Within optPBE-vdW, the (100) surface of PuOBr in P4/nmm (8.1 Å film) (remark: doubtful) is found to have a WF of 3.79 eV. the Ba2Sr2Zn(110) surface in I4/mmm (8.7 Å thin film) was studied in PBEsol, where its WF equals 2.55 eV. Within r2SCAN, the NaRhSe2(11-20) surface in R-3m (3.8 Å thin film) is found to have a WF of 4.30 eV. the TiRuRhZn(110) surface in F-43m (8.5 Å thin film) was studied in HSE06, where its WF equals 4.40 eV. A two-dimensional crystal of TaPdNiTe3 was studied in AM05, where its WF equals 4.40 eV. A (110)-cut slab of PtZnIn (film thickness ~11 Å) was studied in HISS, where its WF equals 4.37 eV. the AgCuNiSn(10-10) surface in R-3m (3.8 Å thin film) was studied in HSE06, where its WF equals 3.93 eV. Within PBEsol, a (010)-cut slab of Ta3Al (roughly 10 angstroms thick, using the ordered phase's crystallographic axes, outermost aluminum atoms replaced by indium) is found to have a WF of 4.69 eV. The (001) surface of Hf5NbRu6 in Immm (13.6 Å film) was studied in r2SCAN, where its WF equals 4.34 eV. Within HSE06, the (111) surface of Cu3Zn in Pm-3m (6.3 Å film) is found to have a WF of 4.56 eV. Within AM05, the Rh2Ga2Ge(10-10) surface in P-3m1 (7.2 Å thin film) is found to have a WF of 4.35 eV. Within r2SCAN, the Zr2S3(010) surface in C2/m (21.4 Å thin film) is found to have a WF of 4.10 eV. Within PBEsol, the SrRu2Ge2(010) surface in Fddd (7.8 Å thin film) is found to have a WF of 4.13 eV. The (001) surface of Pt8PdAl2 in C2/m (11.9 Å film) was studied in PBEsol, where its WF equals 4.99 eV. Within r2SCAN, the ScPd3Au3(10-11) surface in R-3 (11.8 Å thin film) is found to have a WF of 4.67 eV. Within r2SCAN, the Ba3CaMg(001) surface in Cmcm (6.2 Å thin film) is found to have a WF of 2.38 eV. the Mg2PtPd3(100) surface in Cmmm (4.0 Å thin film) was studied in v2-sregTM, where its WF equals 4.59 eV. Within LDA, a (110)-cut slab of Y2ZnIn (~10 Å thick, outermost In replaced by Al) is found to have a WF of 3.12 eV. the Hf2TaC2N(11-20) surface in P3m1 (4.8 Å thin film) was studied in HSE12s, where its WF equals 3.64 eV. Within HSE06, As_S (site 2 of 3) in a sheet of Sn5S6Se4 (sublattice concentration 1/12) is found to have a WF of 6.48 eV. Within vdW-DF3-opt1, the MoIr3Al2(110) surface in P4/mmm (6.1 Å thin film) is found to have a WF of 5.03 eV. Within HISS+SOC, the LuAu3(100) surface in Pmmn (7.4 Å thin film) is found to have a WF of 4.30 eV. the Zr4ZnGa(101) surface in P4/mcc (8.2 Å thin film) was studied in HSE06, where its WF equals 3.54 eV. Within HSE06, the ScCoBN(100) surface in P4/nmm (8.2 Å thin film) is found to have a WF of 3.77 eV.